Computed values

## Mg3Au3Al2 (P63/mcm)
DFT-r2SCAN results
absorption of a small sphere in water (400 to 700 nm): 12 μm²/μm³
absorption of a small sphere in water (700 to 1350 nm): 2.6 μm²/μm³

## Mg3Cu2Ga (Fd-3m)
DFT-r2SCAN results
absorption of a small sphere in water (400 to 700 nm): 11 μm²/μm³
absorption of a small sphere in water (700 to 1350 nm): 2.3 μm²/μm³

## C15 MgCu2
DFT-r2SCAN results
absorption of a small sphere in water (400 to 700 nm): 24 μm²/μm³
absorption of a small sphere in water (700 to 1350 nm): 1.8 μm²/μm³

## Sc3FeZn2 (P4/mmm)
DFT-r2SCAN results
absorption of a small sphere in water (400 to 700 nm): 17 μm²/μm³
absorption of a small sphere in water (700 to 1350 nm): 9.7 μm²/μm³

## Ti2RhZn (P4/mmm)
DFT-r2SCAN results
absorption of a small sphere in water (400 to 700 nm): 16 μm²/μm³
absorption of a small sphere in water (700 to 1350 nm): 5.3 μm²/μm³

## Ca3Pd4Bi2 (C2/m)
DFT-r2SCAN results
absorption of a small sphere in water (400 to 700 nm): 21 μm²/μm³
absorption of a small sphere in water (700 to 1350 nm): 5.2 μm²/μm³

## Cs2Lu2Sb2S (I4/mmm)
r²SCAN+rVV10 results
absorption of a small sphere in water (400 to 700 nm): 11 μm²/μm³
absorption of a small sphere in water (700 to 1350 nm): 2.7 μm²/μm³

## BaScB12 (Fm-3m)
DFT-r2SCAN results
absorption of a small sphere in water (400 to 700 nm): 12 μm²/μm³
absorption of a small sphere in water (700 to 1350 nm): 10 μm²/μm³

## Rh2InAl (P4/mmm)
DFT-r2SCAN results
absorption of a small sphere in water (400 to 700 nm): 18 μm²/μm³
absorption of a small sphere in water (700 to 1350 nm): 6.5 μm²/μm³

## Sr2Mg2Pt (C2/c)
DFT-r2SCAN results
absorption of a small sphere in water (400 to 700 nm): 36 μm²/μm³
absorption of a small sphere in water (700 to 1350 nm): 6.0 μm²/μm³

## Ba2PtAuAs2 (P-6m2)
r²SCAN+rVV10 results
absorption of a small sphere in water (400 to 700 nm): 19 μm²/μm³
absorption of a small sphere in water (700 to 1350 nm): 6.0 μm²/μm³

## Pd6PtAg5 (Immm)
DFT-r2SCAN results
absorption of a small sphere in water (400 to 700 nm): 21 μm²/μm³
absorption of a small sphere in water (700 to 1350 nm): 4.5 μm²/μm³